Formula & Space group & Case & Functional & Remark & Directionally averaged tensile surface stress [N/m] \\
\hline
Nb₂RuPdSn₂(101) surface & I4̄2d & top layer half a plane of NbSn, then Pd & DFT-r2SCAN & - & 0.5 \\
YGe₂(111) surface & Cmcm & top layer half a plane of Ge, then Ge & DFT-r2SCAN & - & 1.1 \\
CrSnO₄(100) surface & Cmmm & top layer O, then CrSnO₂ & DFT-r2SCAN & - & 1.0 \\
Fe₃Rh₄Zn(101̄1) surface & R3̄m & top layer half a plane of Zn, then Rh & DFT-r2SCAN & - & 2.4 \\
BaLa2Ta2N6 & I4/mmm & (001) surface, ending in half a plane of Ba over 2 N & DFT-r2SCAN & - & 0.4 \\
Y₅AgTe₄(101) surface & I4/m & top layer half a plane of Y, then Te and Y & r2SCAN+rVV10 & - & 0.4 \\
L21 Ru₂MnGe(111) surface & - & top layer half a plane of Ge, then Ru & DFT-r2SCAN & - & 1.2 \\
In₄Se₅S(001) surface & C2/m & top layer half a plane of Se, then Se and In & r2SCAN+rVV10 & - & -0.1 \\
Sr₃Si₂As₄(010) surface & C2/c & top layer Sr, then SrAs₂ & r2SCAN+rVV10 & - & 0.6 \\
AlB2-type chromium diboride(101̄1) surface & - & top layer B, then Cr & DFT-r2SCAN & - & 4.9 \\
alpha-tin difluoride(110) surface & - & top layer Sn, then F and SnF₃ & DFT-r2SCAN & - & 0.1 \\
HgSnS(100) surface & P2₁/m & top layer Hg, then Sn & r2SCAN+rVV10 & - & 0.5 \\
SrAu₃Ge(100) surface & P4/nmm & top layer half a plane of Au, then SrAuGe & DFT-r2SCAN & - & 0.7 \\
Ca₃Bi₂O₇(110) surface & Cmc2₁ & top layer O, then Ca (out of CaO) and O & DFT-r2SCAN & - & 1.1 \\
orthorhombic dicobalt silicide(001) surface & - & top layer Co, then Si & DFT-r2SCAN & - & 3.0 \\
Nd₂TeS₂(011̄1) surface & P3̄m1 & top layer S, then Nd & r2SCAN+rVV10 & 4f levels left out & 1.5 \\